First-principles data

Ti4TaWAl6 (space group C2/m) by AM05 -> heat of formation -0.3 eV per atom
LaAlSeS (space group Pm) by r2SCAN -> heat of formation -1.6 eV per atom
NaSnN (space group P63mc) by rev-vdW-DF2 -> heat of formation -0.2 eV per atom
La2AgIn3 (space group P3m1) by PBEsol -> heat of formation -0.5 eV per atom
CuAu-ordered GaAs0.5Sb0.5 (space group P-4m2) by PBEsol -> heat of formation -0.2 eV per atom
BaMgIn2 (space group Fm-3m) by r2SCAN -> heat of formation -0.3 eV per atom
NiCu3Mg2 (space group P-3m1) by PET-OMat-S (machine-learned potential) -> heat of formation 0.1 eV per atom
SrPd2SiP (space group I4mm) by MS1 -> heat of formation -0.8 eV per atom
CaTiAu2Ge (space group I-4m2) by revTPSS -> heat of formation -0.5 eV per atom
Mg2Sc2Pd (space group I4/mmm) by SCAN (remark: doubtful: it includes the strain energy of another functional's geometry) -> heat of formation -0.4 eV per atom
InGa3Te4I4 (space group P1) by rVV10 -> heat of formation -0.5 eV per atom
Nb3MoS5Se3 (space group P3m1) by MS-PBEl (remark: doubtful: it includes the strain energy of another functional's geometry) -> heat of formation -0.8 eV per atom
SrSb3 (space group C2/m) by r2SCAN -> heat of formation -0.5 eV per atom
Cd2Si2P3Sb (space group C2) by r2SCAN -> heat of formation -0.2 eV per atom
ordered Sc0.5Al0.5N (space group C2/m) by r2SCAN -> heat of formation -1.7 eV per atom
NaHgSbTe4 (space group I-4) by MACE-MPA-0 (machine-learned potential) (remark: doubtful: it relaxed to a cell whose proportions differ from the given one's by over 8%) -> heat of formation -0.2 eV per atom